We ran r2SCAN+rVV10 on a shorted capacitor of wurtzite Al0.86Sc0.14N (0001) between Ti(0001) electrodes (8 cation planes thick, ordered alloy with zigzag chains of the rarer cation, hcp Ti strained to fit the film, single domain, at the interface that the polarization points toward) (remark: not checked against measurements; an interface reacted) and found that its areal density of contacts from the film's Sc to the electrode's Ti is 11.5 per nm², its shortest length of contacts from the film's Sc to the electrode's Ti is 2.86 Å and its mean length of contacts from the film's Sc to the electrode's Ti is 3.51 Å.